ordered Sn₀.₂₅Si₀.₂₅Ge₀.₅ (P3m1) (+4.5% uniaxial strain along [1-100]) was studied in GGA-PBEsol, where its V/N equals 25.4 Å3/atom.
Ge2 In1 Nb1 O8 (I-4m2) was studied in DD-RSH-CAM, where its theoretical Eg equals 5.93 eV.
Within HSE, Be1 Cd4 Se1 Te4 (Imm2) (remark: without LO-TO splitting) is found to have a highest Γ-point phonon frequency of 423 cm⁻¹.
Na1 S1 Se1 Y1 (R3m) was studied in WC, where its theoretical Eg equals 1.83 eV.
Within rev-vdW-DF2, Ca1 La1 Ru2 Sn2 (P4mm) (+1.5% biaxial strain in the (001) plane) is found to have a V/N of 25.4 Å3/atom.
Within GGA-PBEsol, zinc-blende Sn₀.₅Ge₀.₅ (+1.5% biaxial strain in the (001) plane) is found to have an electronic density of states near the Fermi level (within about 0.2 eV) of 0.059 states/eV per atom, an elastic strain energy of 3.288 meV per atom and a ⟨σ∥⟩ (tension positive) of 1.163 GPa.
YCuInAl4 (P4/mmm) was studied in r²SCAN, where its E_form equals -0.27 eV per atom.
Within MACE-MPA-0 (machine-learned potential), Nb1 Ni4 (I4/m) is found to have an elastic constant C44 of 117.7 GPa, a Poisson's ratio (Voigt–Reuss–Hill average) of 0.322, a longitudinal wave speed cL in a polycrystal of 5.994 km/s, a polycrystalline shear wave velocity of 3.074 km/s and a Debye temperature ΘD from the average sound velocity of 445.2 K.